PBEsol0 run on Sc2In2GaN5 (R-3m) finished: bulk modulus = 224 GPa
MS-PBEl run on LuMnRuGe2 (I-4m2) finished: density of electronic states g(E) within roughly 0.2 eV on either side of the Fermi level = 0.274 states/eV per atom, spin polarization around the Fermi energy = 23.63 %, largest atomic spin magnetic moment = 2.947 μB
r2SCAN+SOC run on LuScMn4C4 (F222), +3.6% biaxial strain in the (001) plane, other dimensions held finished: calculated E_gap = 0.00 eV
r2SCAN+D3(BJ) run on Hf3SSeTe4 (P3m1), at 8 GPa finished: density of electronic states g(E) within roughly 0.2 eV on either side of the Fermi level = 0.232 states/eV per atom
SevenNet-0 (machine-learned potential) run on VCrPt14 (Imm2) finished: V/N = 15.3 A^3/atom
DFT (PBEsol) run on Cs2AgBiBr6 (Fm-3m) finished: average high-frequency dielectric constant = 5.473, n_avg (long-wavelength limit, mean over directions) = 2.340, Δn (n_e − n_o) = 0.000
PET-OMAD-S+D3(BJ) (machine-learned potential) run on Cs2KYBr6 (Fm-3m), (001) in-plane biaxial strain of +2.4% finished: E(ε) − E(0) = 5.967 meV atom⁻¹, mean in-plane stress (negative in compression) = 0.988 GPa
DFT (PBEsol) run on Co2PdPtNi8 (C2/m) finished: a = 7.112 angstrom, b-axis length = 7.129 angstrom, c-axis length = 5.601 angstrom, ρ_calc = 10.96 g/cm3, mean nearest-neighbor separation = 2.476 angstrom, cell angle beta (conventional cell) = 108.5 degrees
DD-RSH-CAM run on Al2Ti2O7 (C2/c), at 12 GPa finished: calculated E_g (direct) = 6.392 eV
r2SCAN meta-GGA run on Cd3Be2SSe4 (R3m) finished: E_form = -0.73 eV per atom
MACE-MPA-0 (machine-learned potential) run on Cu2CdO4 (I41/a) finished: stiffness matrix element C44 = 44.66 GPa, Poisson's ratio (Voigt–Reuss–Hill average) = 0.343, polycrystalline longitudinal sound velocity = 5.183 km s⁻¹, transverse acoustic velocity v_T in polycrystalline form = 2.537 km s⁻¹, elastic Debye temperature θ_D = 378.6 K
DFT-LDA run on Ti3Pd2PtGe2Si (Amm2), uniaxial strain ∥ [001]: +2% finished: density of electronic states g(E) within roughly 0.2 eV on either side of the Fermi level = 0.536 states/eV per atom
DFT (PBEsol) run on MgIr2Sn2 (Pmmn) finished: E_form = -0.33 eV per atom
r2SCAN meta-GGA run on Mn2Co2Nb2O9 (P1) finished: net magnetic moment μ = 0.00 μ_B/atom
DD-r2SCANH run on CuNbO3 (C2/m), uniaxial [100] strain of +4.5%, laterally clamped finished: calculated E_gap = 2.52 eV; vs lab value: unstrained CuNbO3 (C2/m): band gap = 2.0 eV (approximate value)
DFT (PBEsol) run on Ir3Pt2Ni (C2/m) finished: V/N = 13.8 A^3/atom
HSE12 run on Pt7Cu (Fm-3m) finished: calculated E_gap = 0.00 eV
r2SCAN+rVV10 run on YbNi2Ge2 (I4/mmm) finished: density of electronic states g(E) within roughly 0.2 eV on either side of the Fermi level = 0.595 states/eV per atom
r2SCAN meta-GGA run on Pd5Ga (Pmmn) finished: E_form = -0.33 eV per atom
DFT (PBEsol) run on MnFe5Pd2 (Pmmm), +2% biaxial strain in the (001) plane, other dimensions held finished: density of electronic states g(E) within roughly 0.2 eV on either side of the Fermi level = 0.813 states/eV per atom, spin polarization around the Fermi energy = -54.64 %, largest atomic spin magnetic moment = 3.454 μB, E(ε) − E(0) = 10.75 meV atom⁻¹, mean in-plane stress (negative in compression) = 6.661 GPa
r2SCAN+SOC run on Nb11W (Immm), at 20 GPa finished: density of electronic states g(E) within roughly 0.4 eV on either side of the Fermi level = 1.169 states/eV per atom
SevenNet-0 (machine-learned potential) run on Fe4Pt3Ag2 (C2/m) finished: V/N = 14.6 A^3/atom
r2SCAN meta-GGA run on In4Al2Sb3As3 (P-4m2), -1.2% biaxial strain in the (001) plane finished: median energy of optical transitions = 3.793 eV, E(ε) − E(0) = 2.212 meV atom⁻¹, mean in-plane stress (negative in compression) = -0.995 GPa
HSEsol run on ferrocene (C10H10Fe) (P21/c), at 1 gigapascals finished: calculated E_g (direct) = 4.855 eV